DFT results

When oxygen vacancy (V_O) close to the interface between amorphous La₂O₃ and amorphous SiO₂ (distance from interface 1 into the amorphous SiO₂: 0.3 Å) is calculated with TASK (remark: one site in one model; a metastable level in HSE06; the same calculation in HSE06 missed its lab check), the +2/+1 trap level above the valence band edge of amorphous La₂O₃ is 2.41 eV and the +1/0 trap level above the valence band edge of amorphous La₂O₃ is 1.84 eV.
When oxygen vacancy (V_O) close to the interface between amorphous La₂O₃ and amorphous HfO₂ (interface 1, depth 2.3 Å into a-La₂O₃, 4 lanthanum neighbors) is calculated with HSE06 (remark: one site in one model; a metastable level; the glass itself may hold the carrier; includes a wider rearrangement of the stack; this method missed its lab check), the +1/0 trap level above the valence band edge of amorphous La₂O₃ is 3.74 eV, the Ec − E(+1/0), amorphous La₂O₃ is 0.98 eV, the +1/0 trap level above the valence band edge of amorphous HfO₂ is 4.43 eV and the Ec − E(+1/0), amorphous HfO₂ is 1.12 eV.